MnAg2TeO6 (R3, No. 146) was studied in DFT-r2SCAN, where its formation energy equals -1.16 eV/atom. BiKSSe (Cm, No. 8) was studied in r2SCAN-L (remark: doubtful: it includes the strain energy of another functional's geometry), where its formation energy equals -0.91 eV/atom. In experiments on AgKC2N2 (P-31c), the formation enthalpy is -16.3 kJ/mol (298.15 K). Within DFT (LDA), AgKC2N2 (R-3m, No. 166) is found to have a formation energy of 0.06 eV/atom. ReW5Ta (Fmm2, No. 42) was studied in r2SCAN+rVV10 (remark: doubtful: it includes the strain energy of another functional's geometry), where its formation energy equals 0.00 eV/atom.